Computed values

ζ-Nb₂O₅, B-for-O substitution (BO), 8f Wyckoff site, 2 Nb neighbours, mean distance 1.94 Å / r²SCAN with HSE06 band edges (remark: a lower state may be missing; a further charge may be stable) / most positive stable charge state: 5 e / lower limit of the stable charge states: 3 e
first intermediate in the aqueous cleavage of the Si-O bond of Si(OH)3-OAs(OH)2 (a cluster model of arsenic-doped oxide) by HF2⁻ with NH4⁺, 3 further explicit waters, etchant at 1 mol/L, its parts already together, associative path; at this point: adduct / ωB97M-V/SMD//B3LYP-D4 / Wiberg index of the scissile Si–O bond to the leaving group: 0.69 / central Si atomic charge (IAO): 1.89 e / leaving-oxygen IAO charge: -0.97 e / Si–F Wiberg index for the newly created bond: 0.46
RuSi (ruthenium silicide) (Pm3̄m), under uniaxial tension along [211], all other stress components relaxed / r²SCAN (remark: past the first instability in r2SCAN) / relative change in volume ΔV/V_0 under 22.5% tensile strain: 9.8 % / relative change in volume ΔV/V_0 under 25% tensile strain: 10.9 % / relative change in volume ΔV/V_0 under 27.5% tensile strain: 11.9 %
clean Cu₂O(111) surface, C atom (bonded to 2 O and C) of intact adsorbed acetic acid, coverage 0.81 × 10¹⁴ cm⁻² / r²SCAN ΔSCF on r²SCAN+rVV10 geometries (remark: not checked against measurements; another termination may be more stable; the surface is metastable, as it has a lower form; includes a rearrangement of the slab) / C 1s chemical shift in the initial-state approximation, referenced to carbon bonded to 2 O and one C in the free AcOH molecule: 1.46 eV
amorphous InGaZnO4 with 6.9 OH per nm², band of the bend of OH bonded to Ga (one mode per cell) at the reacting site after the step O-SiH3* + H2O → O-SiH2(OH)* + H2 (earlier: SiH3(NiPr2) binds at O-H and loses NiPr2 as HNiPr2), 1.2 nm² cell / r²SCAN+rVV10 (remark: one small patch, and a learned potential made the glass; the product may have lower forms) / share of the assigned vibration in the band: 79 %
Al₂MgO₄ spinel, Ba-for-Al substitution (BaAl) / r²SCAN with HSE06 band edges (remark: a further charge may be stable; this method missed its lab check) / most positive stable charge state: 0.00 e / lower limit of the stable charge states: -1 e
amorphous oxide of In and Zn in the atomic ratio 5:1, In atom (bonded to 6 O; 3.81 Å from the defect) at interstitial H (charge -1; as H on metal; nearest metals In at 1.9 Å, In at 1.9 Å, In at 3.1 Å, In at 3.3 Å and Zn at 3.4 Å) / r²SCAN (remark: such values missed their lab check, which had only other elements; a learned potential made the glass; usually not the lowest form at this charge) / quadrupole coupling constant C_Q of ¹¹⁵In: 218 MHz / EFG asymmetry parameter η: 0.14
ZrO₂(1̄11) (monoclinic, clean surface), N atom (bonded to 2 C and Hf, and to Zr of the surface; one of 2 alike) of intact adsorbed Hf(NEtMe)4, coverage 0.75 × 10¹⁴ cm⁻² / PBEsol ΔSCF on r²SCAN+rVV10 geometries (remark: not checked against measurements) / N 1s core-level shift relative to N bonded to 2 C and one Hf in gas-phase Hf(NEtMe)4: -0.22 eV
gas-phase dissociative ionization e⁻ + BMe(NMe2)2 → BMe(NMe2) + NMe2⁺ (rearranged) + 2 e⁻ / B2GP-PLYP-D3(BJ)//ωB97X-D3(BJ) (remark: not checked against measurements) / thermochemical onset at 0 K: 10.33 eV
freestanding (100)-oriented HfO₂ thin film 6 cation layers thick, cut from the ferroelectric orthorhombic Pca2_1 phase, polar axis along c, 1×2 cell, no passivation, 1 Hf replaced by Nb and 1 O replaced by N per 51 Å² cell, dopants in the second cation layer from the surface / r²SCAN on r²SCAN+rVV10 geometries (remark: the same calculation in r2SCAN+rVV10 missed its lab check; the doped film is only metastable; the doped film is only metastable with the dopants in the middle) / segregation energy from the film center, negative if favorable: -0.180 eV per Nb
reaction Al(N(CH3)2)3* → Al(N(CH3)2)2* + N(CH3)2* on Al/Cu-terminated θ-CuAl2(101) / r²SCAN+rVV10//rev-vdW-DF2 (remark: this method puts whole depositions too far uphill) / reaction energy for separately adsorbed reactants and products: -0.18 eV
TaN (P-6m2), S trapped at a vacancy of N, S next to 6 Ta and 8 N, including the vacancy's formation, S taken from S2 gas, removed N referred to the pure element / RPBE on rescaled r²SCAN geometries (remark: not checked against measurements) / E_sol (no ZPE): 1.99 eV / solution energy E_sol with r²SCAN ZPE: 2.06 eV
gas-phase silylation YCp3 + SiH4 → Y(SiH3)Cp2 + CpH / PBE0-D3(BJ)//ωB97X-D3(BJ) (remark: not checked against measurements) / ΔH_rxn at 298 K: 154.2 kJ/mol
bare Si(111), with adatoms and rest atoms (2×2), Cl atom (in CH3AlCl; bonded to Al, and to Si of the surface) of reacted AlMe2Cl (split into CH3AlCl (on Si) and CH3 (on Si)), coverage 0.65 per nm² / PBEsol ΔSCF on r²SCAN+rVV10 geometries (remark: not checked against measurements; the real surface's full reconstruction is left out; other products may be lower) / Cl 2p3/2 CLS relative to Cl bonded to Al in gas-phase dimethylaluminium chloride: -0.74 eV
silicon dangling bond back-bonded to three oxygen atoms near the interface of SiO₂ with Si(001), 3.1 Å into the amorphous SiO2 from interface 1, total charge 0, reaction: Si-Cl + H2O → Si-OH + HCl / HSE06 (remark: one path at one site in one model; the products have a lower arrangement; not checked against measurements) / energy of the final configuration relative to an isolated uncharged passivated centre and one H₂O molecule in vacuum: -0.11 eV
amorphous In2O3, reaction In-O + H2S → In-SH + H-O of one molecule with one In-O bond, at one 2.36 Å bond picked for a low transition state, with the attacked In bonded to 6 O, and the leaving O to 4 In at angles of 93°, 93° and 134° to the bond / r²SCAN+rVV10 (remark: a learned potential made the glass; other bonds change too; the molecule falls apart with no barrier) / ΔE_ZPE for the reaction (starting from the free gas and the empty glass): 0.19 eV
rutile SnO2 (P42/mnm), N on O's site next to Zn on Sn's site, charge 0, spin 1/2, about C1 symmetry, nucleus: Sn with 6 O at 2.00 to 2.09 Å, 4.67 Å from the atom with the most spin / DD-PBE0 on HSE06 geometries (remark: the isotropic part lacks core polarization) / isotropic ¹¹⁹Sn hyperfine coupling constant A_iso: 16.8 MHz / A_dip(¹¹⁹Sn) (A∥ = A_iso + 2A_dip): -0.31 MHz
Si0.5Ge0.5(100)-(2×1), with one F on each dimer atom, etch step (*Ge)GeF3 + *Ge-F → *Ge + *Ge + GeF4(g) (GeF4 leaving, with a neighbour's F; once the site has reacted with 2 F2), 1.22 nm² cell / RPBE//r²SCAN+rVV10 (remark: r2SCAN+rVV10 missed its lab check on barriers; a higher saddle may lie on the way; one random arrangement of the alloy; the saddle covers only a later part of the step; the saddle covers only part of the step) / activation energy of the reverse reaction, measured from the adsorbed products: 0.63 eV
HfO₂(1̄11) (monoclinic, clean surface), Cl atom (bonded to Si, and to Hf of the surface; Cl-Si 2.37 Å, Cl-surface Hf 2.70 Å; one of 2 alike) of intact adsorbed Si2Cl6, coverage 0.76 × 10¹⁴ cm⁻² / HSE06 ΔSCF on r²SCAN+rVV10 geometries (remark: its lab check passed, but had no case like this; at best metastable, as a reacted form is lower) / binding energy E_b of the chlorine 2p3/2 level with respect to the vacuum level of the surface without adsorbates (calibrated to one measured line): 203.67 eV
zinc-blende AsGa, As-on-Ga antisite defect complexed with a Be-for-Ga substitution (AsGa–BeGa), charge 0, Cs symmetry, atom: the defect's Be, with 4 As as neighbours / r²SCAN / largest eigenvalue of the on-site force-constant matrix (all other atoms held fixed): 7.23 eV/Å² / self-force constant along the middle principal axis with the rest of the lattice frozen: 7.07 eV/Å² / self-force constant along the softest principal axis with the rest of the lattice frozen: 6.22 eV/Å²
diffusion of the Al self-interstitial along the coincidence interface of IrAl(110) with Ta-terminated WC-type TaN(0001), matched at 9:16 surface cells, rotated by 5.9°, TaN strained by -0.4% and -4.2% / r²SCAN (remark: this method missed its lab check; an idealized interface) / migration barrier in the easiest direction minus the bulk's, plus the segregation energy: -2.55 eV
alpha-quartz GeO₂, Al-for-Ge substitution complexed with an Al-for-Ge substitution (AlGe–AlGe), global-minimum configuration found for each charge state / HSE06 (remark: the pair may not be bound; not checked against measurements) / lowest of the three principal elastic dipole components, charge -2, Fermi level pinned to the VBM (positive = lattice dilation): -0.9 eV / intermediate principal value of the elastic dipole tensor (positive = expansive) for charge state -2, Fermi level at the VBM: 1.7 eV / maximum eigenvalue of the elastic dipole tensor P_ij for q = -2 and E_F = E_VBM (positive = expansive): 2.5 eV
reconstructed amorphous Al₂O₃ with OH, recoil ejection of Al(OH) from the surface, entire Al(OH) fragment knocked perpendicularly away from the surface, initially held by 3 Al–O bonds with its Al atom 1.63 Å lower than the highest atom, lateral cell area 1.11 nm², 0 K / r²SCAN (remark: a learned potential made the glass; on a coarse k-mesh that may miss the band edges) / computed band gap E_g of the slab prior to recoil: 4.21 eV
H–Ge(111) (one Ge–H bond per surface Ge), band of the rock of CH3 bonded to Si (the highest in wavenumber of 3 such; 3 modes per cell) at the reacting site after the step Ge-H* + SiMe3(NMe2) → Ge-SiMe3* + HNMe2, 1.2 nm² supercell / r²SCAN+rVV10 (remark: the product may have lower forms) / harmonic vibrational frequency of the band's lowest mode: 848 1/cm / harmonic wavenumber of the highest mode in the band: 857 1/cm
amorphous oxide of Ga and Zn in the atomic ratio 1:1, Zn atom (neighbours O at 1.89, 1.98, 1.99 and 2.20 Å; nearest metal Ga at 2.82 Å; 2.29 Å from the defect) at an O vacancy (charge +2; the missing O was bonded to 2 Ga and 1 Zn; nearest metals Ga at 1.7 Å, Ga at 2.0 Å, Zn at 2.3 Å, Ga at 2.6 Å and Ga at 2.7 Å) / r²SCAN (remark: not checked against measurements; a learned potential made the glass; without the cell's charged background, about 0.2 eV higher per unit of positive charge; with the core hole its sign may differ) / ΔE_B(Zn 1s, initial state) with respect to the pristine-film Zn average: 1.04 eV / initial-state ΔBE(Zn 1s) vs. the same atom without the defect: 0.63 eV
Sn-substituted Pca2₁ Hf₀.₅Zr₀.₅O₂, 6.25% of cation sites, film orientation (001), biaxial strain -2%, one Hf₁₅Zr₁₅Sn₂O₆₄ SQS, switching path: uniform, via Pbcm, oxygen through the cation planes / r²SCAN+rVV10 / volume per cation site (TS): 32.18 Å3 / computed band-gap energy (at the transition state): 4.48 eV
bare Ta(110), ordered monolayer of the thiol C11H25NS (R-SH → RS* + ½ H2, R = 11-aminoundecyl), 4.35 molecules per nm², 1 per cell / rev-vdW-DF2 / number of gauche defects in the tails: 0 per cell / avg. no. of bonds to substrate: 4 per molecule / mean S_ads–Ta_surf bond length: 2.59 Å
the reaction RuCl2(CO)3* + Al* → RuCl(CO)3* + AlCl* on Ru(0001) precovered with 13.2 Al per nm², 1.59 nm² cell / r²SCAN+rVV10//rev-vdW-DF2 (remark: the same calculation in rev-vdW-DF2 missed its lab check on clean surfaces' barriers; the surface itself rearranges; the search may have missed a lower arrangement of the layer; only an estimate, as no saddle converged; the clean surface's cell may differ in width) / change in transition-state energy from the clean surface, with both energies relative to the gas: 0.99 eV
reaction Ir(cod)(Cp)* → Ir(Cp)* + cod* on Ir(211) precovered with 7.7 NH per nm², 1.82 nm² cell, cod: 1,5-cyclooctadiene / r²SCAN+rVV10//rev-vdW-DF2 (remark: the same calculation in rev-vdW-DF2 missed its lab check on clean surfaces' barriers; the clean surface was searched harder than the layer; DFT didn't follow the whole path; the clean surface's value is doubtful; it binds differently on the clean surface) / change in transition-state energy from the clean surface, with both energies relative to the gas: 0.81 eV
vapor-phase reaction of the amidinate Rh(Me-amd)(CO)₂ with H₂O yielding RhH(Me-amd)(OH)(CO)₂, Me-amd: N,N'-dimethylacetamidinate / ωB97X-D3(BJ) (remark: a species has a lower, rearranged form) / Hirshfeld atomic charge q(Rh) in the product: 0.42 e
Al₄AsSb₃ (P4̄3m), Hf-for-Al substitution (HfAl), ordered alloy / DD-RSH-CAM / nearest-neighbor Hf-As distance (charge state +1): 2.63 Å / off-center distance of the Hf dopant, charge state +1: 0.10 Å
adsorbed CCHCHCCCHCHC on Pt(111) / RPBE//rev-vdW-DF2 (remark: the same calculation in rev-vdW-DF2 missed its lab check) / E_f (vs. CH₄(g), H₂(g)): 11.41 eV